At the HSE06 on r2SCAN geometries level, an In atom (neighbours O at 2.04, 2.09, 2.13, 2.14 and 2.18 Å; nearest metal Ga at 2.94 Å; 4.82 Å from the defect) at an O vacancy holding one H (charge 0; as H on metal; the missing O was bonded to 2 In and 1 Ga; nearest metals Ga at 2.0 Å, In at 2.0 Å, In at 2.1 Å, In at 3.7 Å and Ga at 3.7 Å) in a-InGaO (In:Ga = 1:1) (remark: not checked against measurements; a learned potential made the glass; it may ionize in a larger cell; this method's Ga and In couplings were 30 to 70% too small in two measured radicals; the isotropic part lacks core polarization; this form is never the stable one in HSE06) shows an isotropic hyperfine interaction with the indium-115 nucleus of 95.0 MHz, a principal hyperfine parameter Aii of ¹¹⁵In (smallest in magnitude) of 94.0 MHz, a principal value of A(¹¹⁵In) with the second-largest magnitude of 94.0 MHz and a ¹¹⁵In hyperfine interaction along the principal axis of strongest coupling of 98.0 MHz.
According to r2SCAN meta-GGA, an In atom (neighbours O at 2.19, 2.21, 2.22, 2.24, 2.26 and 2.45 Å; nearest metal Ga at 3.10 Å; 7.64 Å from the defect) at an O vacancy holding one H (charge 0; as H on metal; the missing O was bonded to 4 In; nearest metals In at 2.0 Å, In at 2.3 Å, In at 2.4 Å, Ga at 3.4 Å and Ga at 3.6 Å) in a-InGaO (In:Ga = 1:2) (remark: not checked against measurements; a learned potential made the glass; it may ionize in a larger cell; this method's Ga and In couplings were 30 to 70% too small in two measured radicals; the isotropic part lacks core polarization; this form is never the stable one in HSE06) has an isotropic hyperfine interaction with the indium-115 nucleus of 282 MHz, a principal hyperfine parameter Aii of ¹¹⁵In (smallest in magnitude) of 282 MHz, a principal value of A(¹¹⁵In) with the second-largest magnitude of 282 MHz and a ¹¹⁵In hyperfine interaction along the principal axis of strongest coupling of 283 MHz.
At the r2SCAN meta-GGA level, an In atom (neighbours O at 2.14, 2.15, 2.16, 2.18, 2.19 and 2.20 Å; nearest metal Zn at 2.95 Å; 3.23 Å from the defect) at an O vacancy with one H 2.7 Å away (charge 0; as H on metal; the missing O was bonded to 1 In, 1 Ga and 1 Zn; the metals nearest to the vacant site are In at 2.0 Å, Zn at 2.1 Å, Zn at 2.3 Å, Zn at 3.1 Å and In at 3.2 Å) in InGaZnO4 (amorphous) (remark: not checked against measurements; a learned potential made the glass; the structure isn't a minimum in HSE06; it may ionize in a larger cell; this method's Ga and In couplings were 30 to 70% too small in two measured radicals; the isotropic part lacks core polarization; this form is never the stable one in HSE06) shows an isotropic hyperfine interaction with the indium-115 nucleus of 117 MHz, a principal hyperfine parameter Aii of ¹¹⁵In (smallest in magnitude) of 116 MHz, a principal value of A(¹¹⁵In) with the second-largest magnitude of 117 MHz and a ¹¹⁵In hyperfine interaction along the principal axis of strongest coupling of 119 MHz.
According to LAK on r2SCAN geometries, an In atom (neighbours O at 2.15, 2.16, 2.21, 2.22, 2.26 and 2.31 Å; nearest metal Zn at 2.98 Å; 5.68 Å from the defect) at an O vacancy holding one H (charge 0; as H on metal; the missing O was bonded to 1 In and 3 Zn; nearest metals Zn at 1.9 Å, Zn at 2.2 Å, Zn at 2.2 Å, In at 2.7 Å and Zn at 3.1 Å) in amorphous In-Zn oxide (In:Zn = 1:5) (remark: not checked against measurements; a learned potential made the glass; it may ionize in a larger cell; the isotropic part lacks core polarization; this form is never the stable one in HSE06) has an isotropic hyperfine interaction with the indium-115 nucleus of 45.8 MHz, a principal hyperfine parameter Aii of ¹¹⁵In (smallest in magnitude) of 45.6 MHz, a principal value of A(¹¹⁵In) with the second-largest magnitude of 45.8 MHz and a ¹¹⁵In hyperfine interaction along the principal axis of strongest coupling of 46.0 MHz.
According to LAK on r2SCAN geometries, an In atom (neighbours O at 2.11, 2.18, 2.20, 2.21, 2.25 and 2.64 Å; nearest metal Zn at 3.24 Å; 3.97 Å from the defect) at an O vacancy with one H 2.3 Å away (charge 0; as H on metal; the missing O was bonded to 4 In; the metals nearest to the vacant site are In at 1.9 Å, In at 2.3 Å, In at 2.6 Å, In at 2.8 Å and In at 3.5 Å) in amorphous InGaZnO_x (In/Ga/Zn molar ratio 2/1/1) (remark: not checked against measurements; a learned potential made the glass; the isotropic part lacks core polarization; this form is never the stable one in HSE06) has an isotropic hyperfine interaction with the indium-115 nucleus of 52.8 MHz, a principal hyperfine parameter Aii of ¹¹⁵In (smallest in magnitude) of 51.7 MHz, a principal value of A(¹¹⁵In) with the second-largest magnitude of 52.0 MHz and a ¹¹⁵In hyperfine interaction along the principal axis of strongest coupling of 54.8 MHz.